Computed values

Zn4Au3Ba2Ge (space group P-4m2) was studied in GGA-PBEsol, where its near-Fermi-level density of states (DOS, window half-width ≈ 0.4 eV) equals 0.478 states/eV per atom.
Zn6Ag6Sr (space group C2/m) was studied in HISS, where its near-Fermi-level density of states (DOS, window half-width ≈ 0.4 eV) equals 0.267 states/eV per atom.
A neutral scandium antisite on the platinum site in CuAgPt2Sc4 (space group R-3m) (supercell of 32 atoms) was studied in r²SCAN, where its near-Fermi-level density of states (DOS, window half-width ≈ 0.4 eV) equals 0.712 states/eV per atom.
Within DFT-LDA, Ag8In2Sn (space group C2/m) is found to have a near-Fermi-level density of states (DOS, window half-width ≈ 0.4 eV) of 0.285 states/eV per atom.
Within HSEsol, In3ZnAg3 (space group P6_3/mmc) is found to have a near-Fermi-level density of states (DOS, window half-width ≈ 0.4 eV) of 0.278 states/eV per atom.
Within GGA-PBEsol, GaPd6Zr (space group P4/mmm) is found to have a near-Fermi-level density of states (DOS, window half-width ≈ 0.4 eV) of 0.454 states/eV per atom.
Ta7YSe4 (space group Imm2) (far configuration) was studied in HSE12, where its near-Fermi-level density of states (DOS, window half-width ≈ 0.4 eV) equals 0.281 states/eV per atom.
Within MS0, Cd substituting for Mg in Mg2AuAg (space group Fm-3m) (1 in 16) is found to have a near-Fermi-level density of states (DOS, window half-width ≈ 0.4 eV) of 0.264 states/eV per atom.
Phosphorus incorporated on the nitrogen sublattice in GaFeMn6N2 (space group Fm-3m) (1 in every 8 substituted) was studied in GGA-PBEsol (remark: doubtful), where its near-Fermi-level density of states (DOS, window half-width ≈ 0.4 eV) equals 1.010 states/eV per atom, its spin polarization P close to the Fermi level equals 3.73 %, its total magnetic moment per cell equals 9.389 μ_B and its largest single-site spin moment (m_max) equals 2.406 μ_B.
Within r²SCAN+SOC, sodium incorporated on the platinum sublattice in L12 Pt3Ti (space group Pm-3m) (1 in every 24 substituted) is found to have a near-Fermi-level density of states (DOS, window half-width ≈ 0.4 eV) of 0.735 states/eV per atom.
Sc2Co3Al (space group P63/mmc) was studied in r²SCAN, where its near-Fermi-level density of states (DOS, window half-width ≈ 0.4 eV) equals 1.115 states/eV per atom, its Hill shear modulus equals 58.42 GPa, its isotropic Young's modulus in the Voigt–Reuss–Hill (VRH) scheme equals 154.9 GPa, its C11 equals 257.6 GPa, its C12 equals 87.91 GPa and its C13 equals 101.3 GPa.
Hafnium incorporated on the tantalum sublattice (site 2 of 2) in 6R-TaSe2 (12.5% Hf doping) was studied in r²SCAN+rVV10 (remark: doubtful: the cells may differ in a second way, such as a distortion that only some of them made, so their differences needn't come from the stated change), where its near-Fermi-level density of states (DOS, window half-width ≈ 0.4 eV) equals 0.466 states/eV per atom.
Zn6Ni (space group Cmcm) was studied in GAM, where its near-Fermi-level density of states (DOS, window half-width ≈ 0.4 eV) equals 0.267 states/eV per atom.
Within r²SCAN+SOC, a neutral Zn vacancy (site 3 of 3) in Rh3Zn2Al (space group Cmmm) (36-atom cell) is found to have a near-Fermi-level density of states (DOS, window half-width ≈ 0.4 eV) of 0.505 states/eV per atom.
Tungsten incorporated on the hafnium sublattice in Ti5HfN5 (space group C2/m) (1 in every 4 substituted) was studied in GAM, where its near-Fermi-level density of states (DOS, window half-width ≈ 0.4 eV) equals 0.490 states/eV per atom.
Within r²SCAN, a neutral Ba vacancy in Ba2Pt5Ga4 (space group Fmmm) (33-atom cell) is found to have a near-Fermi-level density of states (DOS, window half-width ≈ 0.4 eV) of 0.342 states/eV per atom.